First-principles data

With HSE12s, we obtain for Nb2Pd (Fmmm, No. 69) ((100) in-plane biaxial strain of +0.5%) (remark: doubtful: differences from other cells or methods may come from unequal k-meshes, smearings or other settings; without LO-TO splitting) a highest-frequency Γ mode without LO–TO splitting of 234 cm-1.